We ran PBEsol on the Sr(La) defect in rhombohedral lanthanum gallate (sublattice concentration 1/8) (remark: doubtful) and found that its net spin magnetization integrated over the cell is 0.225 μ_B and its highest spin magnetic moment among all atomic sites is 0.013 μ_B.
We ran HSE06 on the Sb(Te) defect (site 4 of 5) in ordered Mg0.2Cd0.8Te (R3m) (sublattice concentration 1/20) (remark: doubtful: a missing or small moment may come from starting with too little spin, or none) and found that its net spin magnetization integrated over the cell is 0.000 μ_B and its highest spin magnetic moment among all atomic sites is 0.000 μ_B.
We ran r2SCAN+D3(BJ) on La substituting for Ba in BaO (P42/mnm) (1 in 16) (remark: doubtful) and found that its net spin magnetization integrated over the cell is 0.250 μ_B and its highest spin magnetic moment among all atomic sites is 0.006 μ_B.
We ran r2SCAN on a neutral O vacancy (site 2 of 4) in KLuW2O8 (C2/c) (24-atom cell) and found that its net spin magnetization integrated over the cell is 2 μ_B.
When the N(O) defect (6-fold site) in Na4NpO5 (I4/m) (sublattice concentration 1/15) is calculated with PBEsol+U, the net spin magnetization integrated over the cell is 4 μ_B and the highest spin magnetic moment among all atomic sites is 1.017 μ_B.
When neutral interstitial vanadium in BeO6V2 (C2) (36-site supercell) is calculated with r2SCAN, the net spin magnetization integrated over the cell is 5 μ_B.
We ran rVV10 on Mn substituting for In (site 1 of 2) in ε-InSe (P-6m2) (1 in 16) and found that its net spin magnetization integrated over the cell is 4 μ_B and its highest spin magnetic moment among all atomic sites is 3.905 μ_B.
When the Pb(In) defect in GeI3In (Cmcm) (sublattice concentration 1/6) is calculated with HSEsol (remark: doubtful), the net spin magnetization integrated over the cell is 1 μ_B.
We ran r2SCAN on a neutral Na vacancy (site 1 of 2) in Na2CdMnCl6 (R3) (30-atom cell) and found that its net spin magnetization integrated over the cell is 14 μ_B and its highest spin magnetic moment among all atomic sites is 4.500 μ_B.
We ran HSE06 on a neutral In interstitial in RaIn2P2 (P63/mmc) (30-atom cell) (remark: doubtful) and found that its net spin magnetization integrated over the cell is 0.500 μ_B and its highest spin magnetic moment among all atomic sites is 0.016 μ_B.
We ran TASK on the Mn(Sn) defect in ilmenite-type calcium stannate (sublattice concentration 1/6) and found that its net spin magnetization integrated over the cell is 3 μ_B and its highest spin magnetic moment among all atomic sites is 3.194 μ_B.
We ran r2SCAN0 on the V(P)[0] defect (site 1 of 2) in ordered Cs1.5K0.5AuP (Pm) (32-site supercell) (remark: doubtful) and found that its net spin magnetization integrated over the cell is 1 μ_B.